Calculated properties

When C2H12Ga2N2 [#14] is calculated with PET-OMat-S+D3(BJ) (machine-learned potential), the volume is 9.6 Å^3/atom.